DFT-LDA gives VHf2Se2S4 in C2/m a density of states within about 0.4 eV of the Fermi level of 0.462 states/eV per atom, a spin polarisation near the Fermi level of 71.49 % and a largest spin moment on one atom of 1.021 μB.

r²SCAN gives the $\mathrm{Pb_{Si}}$ defect (site 1 of 2) in Pt$_{2}$Si in P31m (1 in 9) a density of states within about 0.4 eV of the Fermi level of 0.173 states/eV per atom.

HSE gives vanadium on the Pt site in A15 Nb$_{3}$Pt (1 in 8) a density of states within about 0.4 eV of the Fermi level of 0.732 states/eV per atom.

GGA-PBEsol predicts that Mo substituting for Ti in Ti2NbSn in P4/mmm (1 in 16) has a density of states within about 0.4 eV of the Fermi level of 0.794 states/eV per atom.

TM gives the $\mathrm{Va_{Ni}}^{0}$ defect in Ir$_{3}$Ni in Pmmm (32-atom cell) a density of states within about 0.4 eV of the Fermi level of 1.140 states/eV per atom.

r²SCAN predicts that the $\mathrm{Mn_{Nb}}$ defect in TiTa$_{6}$Nb$_{2}$ in P$\bar{3}$m1 (1 in 8) has a density of states within about 0.4 eV of the Fermi level of 1.275 states/eV per atom.

r²SCAN predicts that the $\mathrm{Ni_{Ir}}$ defect (next to 12 Ir) in Ir$_{7}$Ga in Fm$\bar{3}$m (3.57% Ni) has a density of states within about 0.4 eV of the Fermi level of 0.792 states/eV per atom.

DFT-LDA gives the $\mathrm{Na_{Al}}$ defect (site 2 of 2) in D022 NbAl$_{3}$ (6.67% Na) a density of states within about 0.4 eV of the Fermi level of 0.361 states/eV per atom.

WC gives Sr2TiRuO6 in P4/mmm a density of states within about 0.4 eV of the Fermi level of 0.360 states/eV per atom.

GGA-PBEsol gives the $\mathrm{Lu_{Sr}}$ defect in Sr$_{2}$IrNiO$_{6}$ in I4/m (1 in 8) a density of states within about 0.4 eV of the Fermi level of 0.578 states/eV per atom, a spin polarisation near the Fermi level of -12.58 %, a net spin moment of the cell of 17.02 μB and a largest spin moment on one atom of 1.575 μB.

r²SCAN+rVV10 gives the $\mathrm{Pb_{Ti}}$ defect in Ti$_{2}$ZnN in P6$_{3}$/mmc (1 in 16) a density of states within about 0.4 eV of the Fermi level of 0.455 states/eV per atom.

HSE gives the $\mathrm{Va_{P}}^{0}$ defect in Ca$_{4}$SnP in P4/mmm (24-atom cell) a density of states within about 0.4 eV of the Fermi level of 0.371 states/eV per atom.

DFT-LDA predicts that the $\mathrm{Va_{Al}}^{0}$ defect (site 3 of 3) in AgAl$_{5}$ in P4/mmm (24-atom cell) has a density of states within about 0.4 eV of the Fermi level of 0.394 states/eV per atom.

GGA-PBEsol gives La$_{3}$Ir$_{2}$ in R$\bar{3}$ a density of states within about 0.4 eV of the Fermi level of 0.796 states/eV per atom.

r²SCAN predicts that the $\mathrm{Bi_{Mn}}$ defect in Yb$_{2}$MnSe$_{4}$ in I4$_{1}$/amd (1 in 4) (remark: 4f moments left out) has a density of states within about 0.4 eV of the Fermi level of 0.164 states/eV per atom, a spin polarisation near the Fermi level of -39.53 %, a net spin moment of the cell of 14.19 μB and a largest spin moment on one atom of 4.442 μB.

r²SCAN+D3(BJ)-ATM gives the $\mathrm{O_{N}}$ defect (site 2 of 5) in Hf$_{3}$Ti$_{4}$C$_{2}$N$_{5}$ in R3m (20% O) (remark: doubtful: the average over energy may be far from the value at the Fermi level itself, and can even change the other way) a density of states within about 0.4 eV of the Fermi level of 0.350 states/eV per atom.

r²SCAN predicts that the $\mathrm{Ge_{In}}$ defect in MnAgIn$_{2}$Te$_{4}$ in I$\bar{4}$2m (1 in 8) has a density of states within about 0.4 eV of the Fermi level of 0.271 states/eV per atom, a spin polarisation near the Fermi level of -54.30 %, a net spin moment of the cell of 17.53 μB and a largest spin moment on one atom of 4.153 μB.

r²SCAN+D3(BJ) predicts that a neutral S-on-Se antisite (site 1 of 9) in Ta4MoSSe9 in R3m (45-atom cell) has a density of states within about 0.4 eV of the Fermi level of 0.521 states/eV per atom.

GGA-PBEsol gives Sc$_{6}$As$_{3}$PS$_{2}$ in C2/m a density of states within about 0.4 eV of the Fermi level of 0.298 states/eV per atom.

HSE06+D3(BJ) gives chlorine on the sulfur site (Cl(S)) (next to 3 Hf) in HfTaS2Se2 in P3m1, trigonal (1 out of 8) a density of states within about 0.4 eV of the Fermi level of 0.359 states/eV per atom.

DFT-LDA predicts that CaYPt$_{4}$Sn$_{2}$ in P$\bar{6}$m2 has a density of states within about 0.4 eV of the Fermi level of 0.489 states/eV per atom.

r²SCAN predicts that the $\mathrm{Va_{Al}}^{0}$ defect (next to 6 Al and 6 Cr) in TiCrAlC in P$\bar{6}$m2 (32-atom cell) has a density of states within about 0.4 eV of the Fermi level of 0.494 states/eV per atom, a spin polarisation near the Fermi level of 15.30 % and a net spin moment of the cell of 13.91 μB.

r²SCAN predicts that the $\mathrm{Y_{Sr}}$ defect (9-fold site) in Sr$_{2}$CuFeO$_{3}$S in P4/nmm (25% Y) has a density of states within about 0.4 eV of the Fermi level of 0.175 states/eV per atom, a spin polarisation near the Fermi level of -69.36 %, a net spin moment of the cell of 8.629 μB and a largest spin moment on one atom of 3.595 μB.

GGA-PBEsol predicts that Sc substituting for Ca (12-fold site) in Ca3Pd9B2Ge in P-3 (1 in 9) has a density of states within about 0.4 eV of the Fermi level of 0.334 states/eV per atom.

r²SCAN predicts that Hf$_{2}$Ti$_{3}$CN$_{4}$ in I4mm has a density of states within about 0.4 eV of the Fermi level of 0.358 states/eV per atom.

TASK predicts that the $\mathrm{Bi_{Te}}$ defect (next to 3 Ir) in RhIr$_{2}$Te$_{6}$ in C2/m (2.78% Bi) has a density of states within about 0.4 eV of the Fermi level of 0.246 states/eV per atom.

r²SCAN+D3(BJ) gives a neutral Y-on-In antisite in YZnIn2 in P4/mmm (32-atom cell) a density of states within about 0.4 eV of the Fermi level of 0.394 states/eV per atom.

DFT-LDA predicts that the $\mathrm{Fe_{Ni}}$ defect in MgNiSi$_{3}$ in C2/m (1 in 10) has a density of states within about 0.4 eV of the Fermi level of 0.278 states/eV per atom.

LDA+SOC predicts that 1T-VS$_{2}$ has a density of states within about 0.4 eV of the Fermi level of 0.702 states/eV per atom and a largest spin moment on one atom of 0.001 μB.

GGA-PBEsol predicts that Cr$_{3}$N$_{2}$ in R$\bar{3}$c has a density of states within about 0.4 eV of the Fermi level of 0.998 states/eV per atom.

BLYP predicts that CaV$_{3}$Sb$_{4}$ in Fmmm has a density of states within about 0.4 eV of the Fermi level of 0.834 states/eV per atom.

HISS predicts that the $\mathrm{Va_{O}}^{0}$ defect in Ru$_{2}$BiO$_{6}$ in P$\bar{3}$1m (27-atom cell) has a density of states within about 0.4 eV of the Fermi level of 0.242 states/eV per atom.